Calculated properties

Q: What does ωB97M-V//ωB97X-D3(BJ) give for the gas-phase DEA channel GeCl3(OCH2CF3) + e⁻ → GeCl3⁻ + OCH2CF3 (remark: not checked against measurements)?
A: The thermochemical threshold energy at 0 K is -0.27 eV.

Q: What does rev-vdW-DF2 give for an adsorbate layer of SiH on Si-terminated RhSi(011) with the MnP structure (axes c > a > b) (1.58 nm² cell) (remark: not checked against measurements; at best metastable in rev-vdW-DF2)?
A: The mean formation energy per adsorbate (13.9 per nm², against SiH4(g) and H2(g)) is -0.29 eV.

Q: What does harmonic transition-state theory on optB88-vdW//rev-vdW-DF2 give for SiH2CH3* -> SiHCH3* + H* on PtSi(011) with Si termination, in the b < a < c setting (remark: the same calculation in rev-vdW-DF2 missed its lab check on barriers)?
A: The log10 of the forward rate constant in s⁻¹ (200 °C) is 4.8, the log10 of the forward rate constant in s⁻¹ (300 °C) is 6.1, the log10 of the forward rate constant in s⁻¹ (400 °C) is 7.0 and the log10 of the backward rate constant in s⁻¹ (300 °C, per site at unit coverages) is 5.2.

Task: estimate the LAK on r²SCAN geometries result for an H atom (neighbours Zn at 1.72 Å (which has 4 O), In at 2.13 Å (6 O); nearest O at 2.17 and 2.52 Å) with the most spin in its sphere at interstitial H (charge 0; as H on metal; nearest metals Zn at 1.7 Å, In at 2.1 Å, In at 2.7 Å, In at 3.1 Å and Ga at 3.3 Å) in amorphous InGaZnO4 (remark: a learned potential made the glass; the structure isn't a minimum in HSE06; this form is never the stable one in HSE06).
Answer: net s spin on the atom (in its PAW sphere) 0.195 electrons

Task: estimate the PBEsol ΔSCF on r²SCAN+rVV10 geometries result for a surface Zn atom (bonded to 3 O, and to N of the adsorbate; 0.1 Å above the adsorbate-free surface's top heavy atom; one of 2 alike) beside the adsorbed product of the step Hf(NEtMe)4 → Hf(NEtMe)3* + NEtMe* on bare wurtzite ZnO(10-10) (coverage 0.75 per nm²) (remark: its lab check passed, but had no case like this; its calibration, in a metal, may not carry over; the product may have lower forms).
Answer: core-level Zn 2p3/2 binding energy (from the vacuum level of the adsorbate-free surface, calibrated to one measured line) 1025.99 eV

Task: estimate the transition-state theory with Eckart tunneling on ωB97M-V//ωB97X-D3(BJ) result for the gas-phase abstraction Ru(EtCp)(dmpd) + H → Ru(cyclo[C(CH2CH2)CHCHCHCH])(dmpd) + H2 (dmpd: 2,4-dimethylpentadienyl) (remark: not checked against measurements).
Answer: log10 of the rate constant in cm³ molecule⁻¹ s⁻¹ (100 °C, high-pressure limit) -16.5, log10 of the rate constant in cm³ molecule⁻¹ s⁻¹ (200 °C, high-pressure limit) -15.3, log10 of the rate constant in cm³ molecule⁻¹ s⁻¹ (300 °C, high-pressure limit) -14.5 and log10 of the rate constant in cm³ molecule⁻¹ s⁻¹ (400 °C, high-pressure limit) -13.9

Task: estimate the r²SCAN-D4//ωB97X-D3(BJ) result for the dissociative attachment process e + CCl3Br → Cl⁻ + CCl2Br in the gas phase (remark: not checked against measurements).
Answer: thermochemical threshold energy at 0 K -0.86 eV

Q: What does scalar-relativistic ωB97M-V give for the krypton–osmium neutral-atom pair in isolation (lowest electronic state found, relative to the separate atoms) (remark: not checked against measurements; lacks spin-orbit coupling, which matters here)?
A: The interaction energy (1.1 Å apart) is 143.9 eV, the interaction energy (1.2 Å apart) is 92.52 eV, the interaction energy (1.3 Å apart) is 60.25 eV, the interaction energy (1.4 Å apart) is 39.61 eV, the interaction energy (1.5 Å apart) is 26.25 eV and the interaction energy (1.6 Å apart) is 17.54 eV.

Q: What does detailed balance with unit sticking on r²SCAN+rVV10//rev-vdW-DF2 give for Co/Si-terminated CoSi2(110) with adsorbed CH3CCH (remark: the same calculation in rev-vdW-DF2 missed its lab check on binding energies)?
A: The log10 of the desorption rate constant in s⁻¹ (200 °C) is -11.9, the log10 of the desorption rate constant in s⁻¹ (300 °C) is -6.7 and the log10 of the desorption rate constant in s⁻¹ (400 °C) is -3.1.

Task: estimate the ωB97M-V//r²SCAN+rVV10 result for an inhibitor layer of (diethylamino)trimethylsilane (bound by SiMe3(NEt2) + H* → SiC3H9* + C4H11N) on amorphous SiO2 with 4.1 OH per nm² (1.45 nm² cell) (remark: r2SCAN+rVV10 missed its lab check on layers' densities and losses; one patch of a glass that a learned potential made; the slab has a lower form).
Answer: saturation coverage (until sites run out or further molecules gain over 0.5 eV less than the first) 3.4 molecules per nm²

Q: What does PBE0-D3(BJ)/SMD//B3LYP-D4 give for the aqueous cleavage of the Si-N bond of Si(NHSiH3)2(NH2)-NH2 (a cluster model of silicon nitride) by acid hydrolysis with H3O⁺ (3 further explicit waters, etchant at 1 mol/L, associative path) (remark: this method missed its lab check; the change with temperature is unreliable; the vibrations don't confirm a saddle; ωB97M-V's Si-N barriers are far below those from measured etch rates)?
A: The log10 of the Eyring rate per bond in s⁻¹ (80 °C, 1 mol/L of etchant) is 8.2 and the log10 of the Eyring rate per bond in s⁻¹ (160 °C, 1 mol/L of etchant) is 8.9.

Q: What does r²SCAN+rVV10 give for wurtzite Al0.67Sc0.33N with B on 8.33% of the cation sites ((0001) film at +2% biaxial strain, one quasi-random Al28Sc16B4N48 cell) (remark: this method missed its lab check)?
A: The electromechanical coupling kt² is 25.8 %.